DFT results

With r2SCAN+rVV10, we obtain for C14H10O6S [P21/m] a nearest neighbours (H–O) of 1.01 Å, a nearest neighbours (C–H) of 1.08 Å, a nearest neighbours (C–O) of 1.23 Å, a nearest neighbours (C–C) of 1.39 Å and a nearest neighbours (O–S) of 1.44 Å.
Calculations on Pt3RuLa6 [P21/c] with r2SCAN yield a nearest neighbours (La–Ru) of 2.74 Å and a nearest neighbours (La–Pt) of 2.87 Å.
With r2SCAN, we obtain for RuCeGeSi [P21/m] a nearest neighbours (Ru–Si) of 2.35 Å, a nearest neighbours (Ru–Ge) of 2.46 Å and a nearest neighbours (Ce–Si) of 3.00 Å.
With r2SCAN, we obtain for Hf8Mg [I4/mmm] a nearest neighbours (Hf–Hf) of 3.08 Å and a nearest neighbours (Mg–Hf) of 3.19 Å.
Calculations on SnPt2Ba [Pnma] with r2SCAN yield a nearest neighbours (Pt–Sn) of 2.63 Å and a nearest neighbours (Ba–Pt) of 3.34 Å.
With r2SCAN, we obtain for SmRh2Sn4 [Pnma] a nearest neighbours (Rh–Sn) of 2.69 Å and a nearest neighbours (Sm–Sn) of 3.16 Å.
Calculations on Au2IrBa8 [C2/m] with r2SCAN+rVV10 yield a nearest neighbours (Ba–Ir) of 2.98 Å and a nearest neighbours (Ba–Au) of 3.17 Å.
With r2SCAN, we obtain for InZn2Au2 [I4/mmm] a nearest neighbours (Zn–Zn) of 2.64 Å, a nearest neighbours (Au–Zn) of 2.65 Å and a nearest neighbours (Au–In) of 3.00 Å.
With r2SCAN+rVV10, we obtain for Nb3S4 [P-3m1] a nearest neighbours (Nb–S) of 2.46 Å.
Calculations on UNa2SiO6 [I41/acd] with r2SCAN yield a nearest neighbours (Si–O) of 1.63 Å, a nearest neighbours (U–O) of 1.86 Å and a nearest neighbours (Na–O) of 2.30 Å.
Calculations on Cs3AmF8 [I4/mmm] with r2SCAN yield a nearest neighbours (Am–F) of 2.19 Å and a nearest neighbours (Cs–F) of 3.00 Å.
Calculations on Sc4ZrAg [P4/mmm] with r2SCAN yield a nearest neighbours (Sc–Ag) of 2.95 Å and a nearest neighbours (Sc–Zr) of 3.20 Å.
With r2SCAN+U+rVV10, we obtain for VIn3Na3Cl8 [R-3m] a nearest neighbours (V–Cl) of 2.53 Å, a nearest neighbours (Na–Cl) of 2.75 Å and a nearest neighbours (In–Cl) of 3.15 Å.
With r2SCAN, we obtain for Rb3Se2O8 [C2] a nearest neighbours (Se–O) of 1.63 Å and a nearest neighbours (Rb–O) of 2.86 Å.
Calculations on Fe3OF5 [P21] with r2SCAN+U yield a nearest neighbours (Fe–O) of 1.81 Å and a nearest neighbours (Fe–F) of 1.95 Å.
Calculations on ordered Ni3Sn0.75Si0.25 [P4/mmm] with r2SCAN yield a nearest neighbours (Ni–Ni) of 2.42 Å, a nearest neighbours (Ni–Si) of 2.42 Å and a nearest neighbours (Ni–Sn) of 2.58 Å.
Calculations on Ce2Ir7 [R-3m] with r2SCAN yield a nearest neighbours (Ir–Ir) of 2.63 Å and a nearest neighbours (Ce–Ir) of 3.01 Å.
With r2SCAN, we obtain for Bi4CsF13 [I-4] a nearest neighbours (Bi–F) of 2.16 Å and a nearest neighbours (Cs–F) of 2.82 Å.
With r2SCAN+rVV10, we obtain for La6AsSe5 [C2/m] a nearest neighbours (La–As) of 3.01 Å and a nearest neighbours (La–Se) of 3.05 Å.
With r2SCAN, we obtain for ordered SrIn1.5Al0.5 [Cm] a nearest neighbours (In–Al) of 2.81 Å and a nearest neighbours (Sr–In) of 3.38 Å.
Calculations on YCeN2 [R-3m] with r2SCAN yield a nearest neighbours (Y–N) of 2.48 Å and a nearest neighbours (Ce–N) of 2.51 Å.
Calculations on ordered Ti3Ga0.25Al0.75 [Pmmm] with r2SCAN yield a nearest neighbours (Ti–Ti) of 2.52 Å, a nearest neighbours (Ti–Ga) of 2.82 Å and a nearest neighbours (Ti–Al) of 2.85 Å.
Calculations on Cr3Mn3O8 [C2/m] with r2SCAN+U yield a nearest neighbours (Mn–O) of 1.95 Å and a nearest neighbours (Cr–O) of 1.98 Å.
With r2SCAN, we obtain for NiMg4Sb [Immm] a nearest neighbours (Ni–Ni) of 2.28 Å, a nearest neighbours (Mg–Ni) of 2.49 Å and a nearest neighbours (Mg–Sb) of 2.93 Å.
Calculations on Ti3Hf3Ge2Si [P-62m] with r2SCAN yield a nearest neighbours (Ti–Si) of 2.52 Å, a nearest neighbours (Ti–Ge) of 2.70 Å and a nearest neighbours (Hf–Si) of 2.82 Å.
Calculations on NpCe2Ca3N6 [C2/m] with r2SCAN yield a nearest neighbours (Np–N) of 2.38 Å, a nearest neighbours (Ce–N) of 2.42 Å and a nearest neighbours (Ca–N) of 2.58 Å.
Calculations on Sn3ZnPd4Ca2 [P-4m2] with r2SCAN yield a nearest neighbours (Pd–Sn) of 2.59 Å, a nearest neighbours (Pd–Zn) of 2.62 Å and a nearest neighbours (Ca–Sn) of 3.42 Å.
Calculations on Cs6I3Br2F [C2/m] with r2SCAN+rVV10 yield a nearest neighbours (Cs–F) of 3.13 Å, a nearest neighbours (Cs–Br) of 3.57 Å and a nearest neighbours (Cs–I) of 3.71 Å.
With r2SCAN, we obtain for TiP2O7 [P21] a nearest neighbours (P–O) of 1.51 Å and a nearest neighbours (Ti–O) of 1.91 Å.
With r2SCAN+rVV10, we obtain for Bi2DyTl3S6 [C2/m] a nearest neighbours (Dy–S) of 2.75 Å, a nearest neighbours (Bi–S) of 2.83 Å and a nearest neighbours (Tl–S) of 3.17 Å.
With r2SCAN, we obtain for Fe6ScGe6 [Cmcm] a nearest neighbours (Fe–Ge) of 2.49 Å, a nearest neighbours (Ge–Ge) of 2.56 Å and a nearest neighbours (Sc–Ge) of 2.77 Å.
Calculations on Ga2Pd2Mg3 [R-3m] with r2SCAN yield a nearest neighbours (Pd–Ga) of 2.55 Å, a nearest neighbours (Mg–Pd) of 2.77 Å and a nearest neighbours (Mg–Mg) of 2.83 Å.